bare tungsten(110), reaction Hf(NMe2)4 → C8H23HfN4* + H* (by C-H scission; Hf(NMe2)4 = tetrakis(dimethylamido)hafnium) at a full inhibitor layer of benzotriazole (bound by benzotriazole → C6H5N3*; 2.0 per nm²), less one molecule per cell,, supercell area of 1.48 nm² / optB88-vdW//r²SCAN+rVV10 (remark: not checked against measurements) / ΔE‡ relative to the separated reactants: -1.28 eV / activation energy Ea referenced to the adsorbed state: 0.55 eV / change in transition-state energy on inhibition, inhibited minus uninhibited, most favourable site on each surface: 1.65 eV / ΔE_rxn (separated reactants → adsorbed products): -2.45 eV
amorphous Al2O3 with 7.2 OH per nm², reaction MoF6 → MoF5* + F* at a full inhibitor layer of ethanol (bound by EtOH + OH* → C2H5O* + H2O; 5.4 per nm²), less one molecule per cell,, 1.11 nm² cell / r²SCAN+rVV10 (remark: not checked against measurements; one patch of a glass that a learned potential made; the slab has a lower form) / ΔE‡ relative to the separated reactants: 0.41 eV / activation energy Ea referenced to the adsorbed state: 1.27 eV / change in transition-state energy on inhibition, inhibited minus uninhibited, most favourable site on each surface: 2.21 eV
amorphous SiO2 with 4.1 OH per nm², reaction O-H* + TaCl5 → O-TaCl4* + HCl at a full inhibitor layer of (dimethylamino)trimethylsilane (bound by SiMe3(NMe2) + H* → SiC3H9* + C2H7N; 2.8 per nm²), 1.45 nm² cell / HSE06-D3(BJ)//r²SCAN+rVV10 (remark: not checked against measurements; one patch of a glass that a learned potential made; the slab has a lower form) / ΔE‡ relative to the separated reactants: 1.61 eV / activation energy Ea referenced to the adsorbed state: 2.30 eV / change in transition-state energy on inhibition, inhibited minus uninhibited, most favourable site on each surface: 2.06 eV / ΔE_rxn (separated reactants → adsorbed products): 0.29 eV / reaction energy between isolated reactants and isolated products: 0.52 eV
bare ruthenium(0001), reaction Ru(chd)(CO)3 → C9H7O3Ru* + H* (by C-H scission; Ru(chd)(CO)3 = tricarbonyl(1,3-cyclohexadiene)ruthenium) at a full inhibitor layer of 3-hexyne (bound by hexyne → C6H9* + ½ H2; 3.2 per nm²), less one molecule per cell,, supercell area of 1.57 nm² / r²SCAN+rVV10 (remark: not checked against measurements) / ΔE‡ relative to the separated reactants: 0.68 eV / activation energy Ea referenced to the adsorbed state: 1.28 eV / change in transition-state energy on inhibition, inhibited minus uninhibited, most favourable site on each surface: 3.67 eV
amorphous Si₃N₄ with 4.3 NH₂ and 4.3 NH per 100 Å² of surface, reaction [CH3O3S]* + MoCl5 → Cl* + [CH3O3S]MoCl4 at a full inhibitor layer of methanesulfonic acid (bound by MeSO3H + NH2* → CH3SO3* + NH3; 3.4 per nm²), less one molecule per cell,, supercell area of 1.16 nm² / optB88-vdW//r²SCAN+rVV10 (remark: not checked against measurements; from a constrained structure, not a true saddle; its edge-sharing tetrahedra may be unusually reactive; one patch of a glass that a learned potential made; the slab has a lower form) / ΔE‡ relative to the separated reactants: 1.73 eV / activation energy Ea referenced to the adsorbed state: 2.91 eV
TiN(100) (clean surface), reaction Mo(PhEt)2 → Mo(PhEt)* + PhEt* (Mo(PhEt)2 = bis(ethylbenzene)molybdenum) at a full inhibitor layer of acetic acid (bound by AcOH → C2H3O2* + ½ H2; 5.6 per nm²), supercell area of 1.78 nm² / optB88-vdW//r²SCAN+rVV10 (remark: not checked against measurements; from a constrained structure, not a true saddle; its electronic state is in doubt) / ΔE‡ relative to the separated reactants: 6.16 eV / activation energy Ea referenced to the adsorbed state: 6.90 eV / change in transition-state energy on inhibition, inhibited minus uninhibited, most favourable site on each surface: 6.33 eV
a-HfO₂ (6.7 OH/nm²), reaction Hf(NMe2)4 → HfC8H24N4(H)* (in which the surface's O-H bond parts, with what it took from the surface in brackets; Hf(NMe2)4 = tetrakis(dimethylamido)hafnium) at a full inhibitor layer of ethanol (bound by EtOH + OH* → C2H5O* + H2O; 5.9 per nm²), less one molecule per cell,, supercell area of 1.19 nm² / r²SCAN+rVV10 (remark: not checked against measurements; one patch of a glass that a learned potential made) / ΔE‡ relative to the separated reactants: -0.18 eV / activation energy Ea referenced to the adsorbed state: 0.66 eV / change in transition-state energy on inhibition, inhibited minus uninhibited, most favourable site on each surface: 2.27 eV